DFT results

Calculations on Y5BS4 (101) in No. 12 with r2SCAN meta-GGA yield a vacuum work function of 2.55 eV. Calculations on Sc2GeSe in I41/amd (temperature: 300) with Boltzmann equation in PET-MAD, on a structure that the potential relaxed and DFT didn't (remark: without scattering by electrons; metallic, and in good metals electrons carry most of the heat; the lattice part leaves out scattering by electrons, so may be too high) yield a κ_lat along the b axis at 300 K from the phonon Boltzmann equation with a machine-learned potential of 16.27 W/m·K and a MLIP-based BTE lattice thermal conductivity along c at 300 K of 7.56 W/m·K. With r2SCAN meta-GGA, we obtain for CaAl2O4 (monocalcium aluminate) in No. 11 a static k value of 9.9. Calculations on the (211) surface of AgInSiTe4 in I-4 with r2SCAN+rVV10 (remark: may be polar) yield a γ_surf of 0.44 J m⁻².